Calculated properties

Crystal  Space group  System  Method  Remark  Result  measured
CaSnSe2  P4/mmm  -  WC  -  calculated electronic band gap 0.0 eV  -
trigonal Cu$_5$Al  P3m1  -  SCAN  -  DOS within ~0.4 eV of E$_F$ 0.299 states/eV per atom  -
orthorhombic HfTi$_2$SiO$_8$(100)  Cmm2  9.6 Å thin film  LDA  -  VBM depth below vacuum 7.6 eV  -
triclinic Bi$_3$SbSe$_8$  P1  -  rev-vdW-DF2  -  cell volume per atom 29 Å3/atom  -
Sc8Ir2Cu3AuIn2  Pm  -  GGA-PBEsol  -  cell volume per atom 18 Å3/atom  -
CaAl2O4  P21/m  -  r²SCAN  -  strong optical absorption onset E$_{onset}$ at 10 μm⁻¹ 6.437 eV; R(589 nm) 7.555 %; real refractive index (589 nm) 1.758; Im(ñ) at 589 nm 0.000; real refractive index (193 nm) 2.161; Im(ñ) at 193 nm 0.140  CaAl2O4 (P21/c): refractive index = 1.643 (at 589 nm)
NdCoSi3  I4mm  (100) surface, 8.1 Å film  GGA-PBEsol  -  WF 4.0 eV  -
rhombohedral Bi$_2$AsSe  R$\bar{3}$m  -  MACE-MPA-0 (machine-learned potential)  doubtful: it relaxed to a cell whose proportions differ from the given one's by over 8%  formation enthalpy -0.1 eV/atom  -
tetragonal Sc$_3$NiAu$_2$  P4/mmm  Cd on the Au site, substitution level 1/8  r²SCAN  -  lattice parameter along the a axis 3.285 angstrom; unit-cell parameter c 10.15 angstrom; doped-site bond distance d$_{avg}$, averaged over the 14 nearest neighbours 3.113 angstrom; ΔV/V (per-atom volumes) 0.880 %  -
rhombohedral SrB$_2$PtO$_6$  R$\bar{3}$  -  SevenNet-0 (machine-learned potential)  -  B$_0$ 106 GPa  -
tetragonal Li$_2$ClBr  P$\bar{4}$m2  neutral Br-site vacancy, 32-atom host supercell, chemical potentials taken from the elemental phases  GGA-PBEsol  -  defect formation enthalpy ΔH$_f$ 4.2 eV  -
monoclinic CaOCl  C2/m  two-dimensional structure, 1L  vdW-DF-C09  -  E$_{vac}$ − E$_{CBM}$ 4.8 eV  -
LaRhGa  P4/nmm  (100) surface, 4.3 Å film  PBEsol+DMFT  -  maximum long-time d-shell magnetic moment in the paramagnetic phase 0.062 Bohr magnetons; max. instantaneous d moment 1.186 Bohr magnetons; quasiparticle mass enhancement 1.024  -
Ag6Al  C2/m  -  r²SCAN  -  cell volume per atom 17 Å3/atom  -
PtK2RbO4  I-4m2  -  GGA-PBEsol  -  cell volume per atom 18 Å3/atom  -
orthorhombic Sn$_3$Si$_4$Ge$_7$  Imm2  Al on the Si site (site 4 of 4), substitution level 1/8  GGA-PBEsol  -  DOS within ~0.4 eV of E$_F$ 0.152 states/eV per atom  -
CuGaBr4  I-4  neutral Br vacancy, 30-atom cell  HSE  -  calculated maximum bandgap in the neighbourhood of the Fermi energy 1.629 eV; calculated highest occupied to lowest unoccupied eigenvalue gap 1.629 eV; total spin moment per cell 1 Bohr magnetons; maximum site-projected spin moment 0.291 Bohr magnetons  -
cubic NaBa$_2$RuO$_6$(110)  Fm$\bar{3}$m  11.6 Å thin film  r2SCAN+rVV10  -  WF 4.7 eV  -
rhombohedral Mg$_3$VRh$_4$(10$\bar{1}$0)  R$\bar{3}$m  6.2 Å thin film  HISS  -  calculated electronic band gap 0.0 eV  -
Ag$_4$Cu  -  film, in (001) orientation,, t$_{film}$ ≈ 11 Å, surface ∥ parent {103}_tet, Zn replacing the outermost Ag  BEEF-vdW  -  WF 4.3 eV  -
monoclinic Sc$_2$RhGeSi(001)  C2/m  8.4 Å thin film  vdW-DF3-opt1  -  WF 3.8 eV  -
rhombohedral GaAl$_6$P$_2$As$_5$  R3m  Sn on the Al site (site 6 of 6), substitution level 1/18  HSE  doubtful: the k-mesh, or the interpolation on it, may be too coarse  calculated maximum bandgap in the neighbourhood of the Fermi energy 1.212 eV; total spin moment per cell 1 Bohr magnetons; maximum site-projected spin moment 0.154 Bohr magnetons  -
monoclinic Cd$_8$S$_4$SeTe$_3$  Pm  O on the S site (site 2 of 4), substitution level 1/8  r²SCAN  -  substitution energy 0.0 eV  -
orthorhombic Ta$_2$AuAl  Immm  -  r2SCAN+D3(BJ)-ATM  -  DOS within ~0.4 eV of E$_F$ 0.546 states/eV per atom  -
monoclinic Na$_2$GeSe$_3$  P2$_1$/c  P on the Se site (site 2 of 3), substitution level 1/12  PET-OMat-S (machine-learned potential)  -  substitution energy 2.2 eV  -
tetragonal Fe$_2$Pd$_9$Bi  P4/mmm  Ag on the Pd site (site 4 of 4), substitution level 1/18  r2SCAN+rVV10  -  DOS within ~0.4 eV of E$_F$ 0.627 states/eV per atom; spin polarization P close to the Fermi level -43.80 %; total spin moment per cell 18.12 Bohr magnetons; maximum site-projected spin moment 3.650 Bohr magnetons  -
trigonal Ge$_3$Si$_2$C  P3m1  -  r2SCAN+D3(BJ)  -  DOS within ~0.4 eV of E$_F$ 0.090 states/eV per atom  -
Na2Pd3O4  Immm  Ga substituting for Pd (site 2 of 2), 1 in 12  r²SCAN  -  substitution energy -1.5 eV  -
triclinic K$_2$N$_2$O$_5$  P1  neutral K-site vacancy (6-fold site), 54-atom host supercell, chemical potentials taken from the elemental phases  HSE  doubtful: it includes the strain energy of another functional's geometry  defect formation enthalpy ΔH$_f$ 4.7 eV  -
Sc5As4Se  Immm  -  GGA-PBEsol  -  DOS within ~0.4 eV of E$_F$ 0.228 states/eV per atom  -
hexagonal Ca$_3$As$_2$P  P$\bar{6}$2m  -  vdW-DF-cx  -  DOS within ~0.4 eV of E$_F$ 0.089 states/eV per atom  -
γ-gallium selenide  -  Rh on the Se site (site 2 of 2), substitution level 1/14  r2SCAN+rVV10  -  lattice parameter along the a axis 3.763 angstrom; unit-cell parameter c 22.81 angstrom; doped-site bond distance d$_{avg}$, averaged over the 3 nearest neighbours 2.368 angstrom; ΔV/V (per-atom volumes) -4.965 %  -